Ta2V (I4/mmm, no. 139) | PBEsol | density of states within about 0.2 eV of the Fermi level: 1.470 states/eV per atom | mean Fermi velocity: 4.121 10⁵ m/s
PdAuSn2 (P-3m1, no. 164) | LDA | density of states within about 0.2 eV of the Fermi level: 0.337 states/eV per atom | mean Fermi velocity: 9.850 10⁵ m/s
Nb2RuPt (P4/mmm, no. 123) | rev-vdW-DF2 | density of states within about 0.2 eV of the Fermi level: 0.761 states/eV per atom | mean Fermi velocity: 4.518 10⁵ m/s
C54 titanium disilicide(001) (Fddd, no. 70), d_slab = 4.3 Å | PBE | density of states within about 0.2 eV of the Fermi level: 0.753 states/eV per atom